Simulation summary

We ran HISS on (V_O + F) near the interface of GaN(0001) with overlying Al2O3 (1.1 Å into the amorphous Al2O3 from interface 1, the Ga face, (0001), of GaN against Al2O3) (remark: one site in one model; includes a wider rearrangement of the stack; its depth differs with its charge; the same calculation in HSE06 missed its lab check) and found that its transition level above valence band of GaN (+1/-1) is 3.92 eV.
We ran HISS on gallium on the silicon site near the interface of SiO2 on polar-face GaN (2.0 Å into the amorphous SiO2 from interface 1, the Ga face, (0001), of GaN against SiO2, at a site bonded to 4 O) (remark: one site in one model; the same calculation in HSE06 missed its lab check) and found that its transition level above valence band of GaN (0/-1) is 1.38 eV.
We ran r²SCAN on near-interface N vacancy in HfO2/GaN(0001) (1.5 Å into the GaN from interface 1, the Ga face, (0001), of GaN against HfO2, at a site bonded to 4 Ga) (remark: one site in one model; a metastable level in HSE06; the defect moves or rebonds away from this site; includes a wider rearrangement of the stack; the same calculation in HSE06 missed its lab check) and found that its transition level above valence band of GaN (+2/+1) is 0.95 eV.
When H_i near the interface of Al0.5Ga0.5N grown pseudomorphically on GaN(0001) (2.6 Å into the Al0.5Ga0.5N from interface 2, the N face, (000-1), of GaN against Al0.5Ga0.5N, bonded to 1 Ga + 1 N at charge +1, bonded to 1 Al + 2 Ga at charge -1) is calculated with HISS (remark: one site in one model; the same calculation in HSE06 missed its lab check), the transition level above valence band of GaN (+1/-1) is 3.14 eV.
When an H interstitial near the Si3N4/GaN(1-100) interface (0.8 Å into the amorphous Si3N4 from interface 2, bonded to 1 N at charge +1, bonded to 1 Ga + 1 Si at charge -1) is calculated with TASK (remark: one site in one model; the same calculation in HSE06 missed its lab check), the transition level above valence band of GaN (+1/-1) is 2.94 eV.